| crystal | space group | system | functional | remark | result | experiment |
|---|---|---|---|---|---|---|
| TiRh4(211) | I4/m | - | r²SCAN | - | surface energy 2.61 J/m2 | - |
| SrZn2As2(100) | Pnma | - | r²SCAN | - | surface energy 0.69 J/m2 | - |
| MgGa2SnN4 | I-42m | - | r²SCAN | - | energy of formation -0.53 eV/atom | - |
| CrTe5 | P2/m | - | r2SCAN+rVV10 | - | bulk modulus 41 GPa | - |
| Ag4Sn3Se8(110) | P4132 | - | r2SCAN+rVV10 | - | surface energy 0.55 J/m2 | - |
| Ta3SiTe6(010) | Pnma | - | r2SCAN+D4 | - | surface energy 0.15 J/m2 | - |
| Pb24O23Se | Amm2 | (011) surface | r2SCAN+rVV10 | - | surface energy 0.40 J/m2 | - |
| KYHgSe3 | Cmcm | - | r2SCAN+rVV10 | - | calculated band gap 1.70 eV | - |
| LiBaNi(AsO4)2 | P1 | - | r2SCAN+U | - | density 4.90 g/cm³ | - |
| Mg5Au2 | Ibam | - | r²SCAN | - | net moment 0.00 μB/atom | - |
| β-CdP2 | - | - | revTPSS | - | energy of formation -0.05 eV/atom | - |
| AlCrO3 | R-3 | - | r²SCAN | - | energy of formation -2.85 eV/atom | - |
| GaRhF6 | R-3 | temperature: 300 | Boltzmann equation in PET-OMAD, on a structure that the potential relaxed and DFT didn't | - | mean lattice thermal conductivity at 300 K by the Boltzmann equation in a learned potential 13.93 W/(m K); lattice thermal conductivity in its best direction at 300 K by the Boltzmann equation in a learned potential 17.31 W/(m K); lattice thermal conductivity in its worst direction at 300 K by the Boltzmann equation in a learned potential 12.24 W/(m K); ratio of the best direction's lattice thermal conductivity to the worst's at 300 K by the Boltzmann equation in a learned potential 1.41; mean lattice thermal conductivity with one isotope of each element at 300 K by the Boltzmann equation in a learned potential 13.95 W/(m K); mean width of the phonons, as a share of their frequency, at 300 K by the Boltzmann equation in a learned potential 2.20 % | - |
| LiSbF4 | P21/c | - | HSE06 | - | calculated least direct gap 6.43 eV | - |
| In2AlN3 | Cmc21 | H at an interstitial site (H_i) | r²SCAN | - | volume that one added H atom takes up 10.6 Å³; change of the cell's net moment with one H atom added 0.00 μB | - |
| ScTe | P63/mmc | - | r2SCAN+rVV10 | - | shear modulus 35 GPa; Young's modulus 91 GPa | - |
| Mn3O2F4 | P42/mnm | - | r2SCAN+U | - | volume 11.8 Å³/atom | - |
| Dy5Cd | C2/m | - | r²SCAN | 4f moments left out; the magnetic order is undecided | largest atomic moment 0.23 μB; magnetisation 0.04 T; size of the spin polarisation at Fermi level 5 % | - |
| Dy2Fe14Al3(10-11) | R-3m | - | r²SCAN | - | work function 3.93 eV | - |
| Na3AuSe2 | R-3c | - | G₀W₀@r2SCAN (with r2SCAN's spin-orbit coupling added) | - | calculated least direct gap by G0W0 with spin-orbit coupling 4.24 eV; calculated excess of the least direct gap over the band gap by G0W0 with spin-orbit coupling 0.56 eV | - |
| Zr6ON | R32 | Si at an interstitial site (Si_i) | r²SCAN | - | binding energy of one added Si atom -0.50 eV; volume that one added Si atom takes up 17.3 Å³; change of the cell's net moment with one Si atom added 0.00 μB | - |
| Hf7Zr8ReO32 | I-42m | - | r²SCAN | - | calculated band gap 0.61 eV | - |
| Hf2ZnB2 | P-6m2 | - | r²SCAN | - | mean surface energy of the equilibrium shape 1.968 J/m²; flatness of the equilibrium shape 1.09; elongation of the equilibrium shape 1; sphericity of the equilibrium shape 0.95; formation energy of a 5 nm particle -0.424 eV per atom | - |
| YAgTe2 | P-421m | - | DD-r2SCANH with spin-orbit coupling | - | excess of the least direct gap over the band gap by DD-r2SCANH 0.03 eV | - |
| Li4Ta3NbO12 | R3 | - | r²SCAN | - | volume 10.5 Å³/atom | - |
| SrGa2O4 | P21/c | substitutional Fe impurity at the Ga site (FeGa) | the study of a defect (r2SCAN, against HSE06's band edges) | - | defect's formation energy in mid-gap, under the growth that favours it 0.28 eV | - |
| rhombohedral BaTiO3 | R3m | - | HSE06 | - | calculated band gap 3.83 eV | BaTiO3 (P4mm): band gap 3.4 eV (bulk) |
| Cs4CdAs14 | P21/c | - | r2SCAN+rVV10 | - | density 4.42 g/cm³; energy above competing phases -8 meV/atom; cohesive energy 2.88 eV/atom | - |
| V20Si4C7P(011) | Cmm2 | - | r²SCAN | - | surface energy 2.69 J/m2 | - |
| Ta2S | Cmcm | no spin | optB86b-vdW | - | density 11.95 g/cm³; states at Fermi level 0.669 per eV per atom | - |
| CuTaO3(110) | C2/m | - | r²SCAN | - | adsorption energy of H2O on a metal or metalloid ion -0.81 eV; adsorption energy of NH3 on a metal or metalloid ion -1.11 eV; adsorption energy of H2O on a metal or metalloid ion less that of NH3 0.29 eV | - |
| BaZrN2 | P4/nmm | - | HSE06 | - | scattering efficiency of the strongest Raman line above 50 cm⁻¹ in HSE06 507.2 10⁻⁹ per cm and steradian; scattering efficiency of all the Raman lines above 50 cm⁻¹, longitudinal ones aside, in HSE06 1982.7 10⁻⁹ per cm and steradian; share of the strongest Raman line in the spectrum's area, in HSE06 26 %; highest vibration at Γ, without the longitudinal shift, in HSE06 727 cm⁻¹ | - |